First-principles data

amorphous SiO2 with a methylated surface, used as a model of SiOCH, having 2.8 Si-CH3 and 1.4 OH per square nanometer, reaction O-H* + HfCp(OMe)3 → O-Hf(OMe)3* + CpH (HfCp(OMe)3 = (cyclopentadienyl)trimethoxohafnium), 1.45 nm² periodic slab, gas held at 10 Pa by transition-state theory on r2SCAN+rVV10 (remark: this method missed its lab check on sticking probabilities; one patch of a glass that a learned potential made; the slab may have a lower form; with estimated vibrations) -> log₁₀ of the net reaction rate per surface site (s⁻¹) at 150 °C, side reactions ignored -2.9, log₁₀ of the net reaction rate per surface site (s⁻¹) at 250 °C, side reactions ignored -3.2, log₁₀ of the net reaction rate per surface site (s⁻¹) at 350 °C, side reactions ignored -3.4, log₁₀ of the net reaction rate per surface site (s⁻¹) at 450 °C, side reactions ignored -3.6
amorphous Al2O3 with 7.2 OH per nm², reaction Ru(tmm)(CO)3 → Ru(tmm)(CO)2* + CO (Ru(tmm)(CO)3 = tricarbonyl(trimethylenemethane)ruthenium) at a full inhibitor layer of butylphosphonic acid (bound by BuPO3H2 + OH* → PC4H10O3* + H2O; 5.4 per nm²), less one molecule per cell,, 1.11 nm² cell, gas at 10 Pa by transition-state theory on optB88-vdW//r2SCAN+rVV10 (remark: not checked against measurements; a structure isn't fully relaxed; from a constrained structure, not a true saddle; one patch of a glass that a learned potential made; other bonds change too; the final products' energy is unknown; the reference layer relaxed to a lower form; the slab has a lower form; with estimated vibrations) -> log₁₀ of the net reaction rate per surface site (s⁻¹) at 150 °C, side reactions ignored -68.0, log₁₀ of the net reaction rate per surface site (s⁻¹) at 250 °C, side reactions ignored -55.0, log₁₀ of the net reaction rate per surface site (s⁻¹) at 350 °C, side reactions ignored -46.2
amorphous HfO2 surface with an OH density of 6.7 nm⁻², reaction C3H9OSi* + H* → C3H10OSi at a full inhibitor layer of (dimethylamino)trimethylsilane (bound by SiMe3(NMe2) + H* → SiC3H9* + C2H7N; 2.5 per nm²), surface cell area 1.19 nm² by transition-state theory on ωB97M-V//r2SCAN+rVV10 (remark: r2SCAN+rVV10 missed its lab check on layers' densities and losses; one patch of a glass that a learned potential made) -> log₁₀ of the net reaction rate per surface site (s⁻¹) at 150 °C, side reactions ignored -8.7, log₁₀ of the net reaction rate per surface site (s⁻¹) at 250 °C, side reactions ignored -3.6, log₁₀ of the net reaction rate per surface site (s⁻¹) at 350 °C, side reactions ignored -0.1, log₁₀ of the net reaction rate per surface site (s⁻¹) at 450 °C, side reactions ignored 2.4
amorphous Si3N4 film surface with NH2 and NH site densities of 4.3 and 4.3 nm⁻², respectively, reaction N-H* + MoCl5 → N-MoCl4* + HCl at a full inhibitor layer of benzotriazole (bound by benzotriazole + NH2* → C6H4N3* + NH3; 3.4 per nm²), less one molecule per cell,, 1.16 nm² periodic slab, gas held at 10 Pa by transition-state theory on rev-vdW-DF2//r2SCAN+rVV10 (remark: not checked against measurements; from a constrained structure, not a true saddle; its edge-sharing tetrahedra may be unusually reactive; one patch of a glass that a learned potential made; the products lie above the transition state; the slab has a lower form; with estimated vibrations) -> log₁₀ of the net reaction rate per surface site (s⁻¹) at 250 °C, side reactions ignored 2.6, log₁₀ of the net reaction rate per surface site (s⁻¹) at 400 °C, side reactions ignored 1.9, log₁₀ of the net reaction rate per surface site (s⁻¹) at 550 °C, side reactions ignored 1.3
bare W(110), reaction Hf(OiPr)4 → Hf(OiPr)3* + OiPr* (Hf(OiPr)4 = tetraisopropoxohafnium) at a full inhibitor layer of (dimethylamino)trimethylsilane (bound by SiMe3(NMe2) → SiC5H14N* + ½ H2; 2.0 per nm²), 1.48 nm² cell, gas at 10 Pa by transition-state theory on r2SCAN+rVV10 (remark: not checked against measurements; a product has no bond to the surface, and might desorb; the inhibitors move aside, over an unknown barrier; the product can fall back, so it assumes a further step that takes 1 s; with estimated vibrations) -> log₁₀ of the net reaction rate per surface site (s⁻¹) at 150 °C, side reactions ignored -32.3, log₁₀ of the net reaction rate per surface site (s⁻¹) at 250 °C, side reactions ignored -29.7, log₁₀ of the net reaction rate per surface site (s⁻¹) at 350 °C, side reactions ignored -27.9
clean Cu(111), reaction [C4H10N]* + HfCl4 → Cl* + [C4H10N]HfCl3 at a full inhibitor layer of butylamine (bound by BuNH2 → C4H10N* + ½ H2; 6.1 per nm²), less one molecule per cell,, 1.48 nm² periodic slab, gas held at 10 Pa by transition-state theory on rev-vdW-DF2//r2SCAN+rVV10 (remark: not checked against measurements; from a constrained structure, not a true saddle; the top may be a constrained point on the way into the layer; with estimated vibrations) -> log₁₀ of the net reaction rate per surface site (s⁻¹) at 150 °C, side reactions ignored -7.7, log₁₀ of the net reaction rate per surface site (s⁻¹) at 250 °C, side reactions ignored -6.3, log₁₀ of the net reaction rate per surface site (s⁻¹) at 350 °C, side reactions ignored -5.2
clean Ru(0001), reaction C5H14NSi* + NH3 → SiMe3(NMe2) + NH2* at a full inhibitor layer of (dimethylamino)trimethylsilane (bound by SiMe3(NMe2) → SiC5H14N* + ½ H2; 1.9 per nm²), 1.57 nm² periodic slab, gas held at 10 Pa by transition-state theory on optB88-vdW//r2SCAN+rVV10 (remark: r2SCAN+rVV10 missed its lab check on layers' densities and losses; the loss may only thin the layer) -> log₁₀ of the net reaction rate per surface site (s⁻¹) at 150 °C, side reactions ignored -6.7, log₁₀ of the net reaction rate per surface site (s⁻¹) at 250 °C, side reactions ignored -5.1, log₁₀ of the net reaction rate per surface site (s⁻¹) at 350 °C, side reactions ignored -4.0, log₁₀ of the net reaction rate per surface site (s⁻¹) at 450 °C, side reactions ignored -3.2
bare TiN(100), reaction MoO2Cl2 → MoO2Cl* + Cl* at a full inhibitor layer of benzenethiol (bound by PhSH → C6H5S* + ½ H2; 2.8 per nm²), 1.78 nm² cell, gas at 10 Pa by transition-state theory on optB88-vdW//r2SCAN+rVV10 (remark: not checked against measurements; from a constrained structure, not a true saddle; the inhibitors move aside, over an unknown barrier; the product can fall back, so it assumes a further step that takes 1 s; with estimated vibrations) -> log₁₀ of the net reaction rate per surface site (s⁻¹) at 250 °C, side reactions ignored 4.2, log₁₀ of the net reaction rate per surface site (s⁻¹) at 400 °C, side reactions ignored 2.9, log₁₀ of the net reaction rate per surface site (s⁻¹) at 550 °C, side reactions ignored -0.1
amorphous InGaZnO4 surface with an OH density of 6.9 nm⁻², reaction C3H9OSi* + H* → C3H10OSi at a full inhibitor layer of (dimethylamino)trimethylsilane (bound by SiMe3(NMe2) + H* → SiC3H9* + C2H7N; 3.4 per nm²), surface cell area 1.16 nm² by transition-state theory on optB88-vdW//r2SCAN+rVV10 (remark: r2SCAN+rVV10 missed its lab check on layers' densities and losses; one patch of a glass that a learned potential made; the loss may only thin the layer; the saddle may be that of another motion; the slab has a lower form) -> log₁₀ of the net reaction rate per surface site (s⁻¹) at 150 °C, side reactions ignored -12.4, log₁₀ of the net reaction rate per surface site (s⁻¹) at 250 °C, side reactions ignored -6.4, log₁₀ of the net reaction rate per surface site (s⁻¹) at 350 °C, side reactions ignored -2.4, log₁₀ of the net reaction rate per surface site (s⁻¹) at 450 °C, side reactions ignored 0.4